DFT results

HSE06 run on K4HfSe4 in #121 finished: calculated band-gap energy = 3.5 eV
DD-r2SCANH with spin-orbit coupling run on Ba2CuO2Cl in #160 finished: calculated band-gap energy = 5.1 eV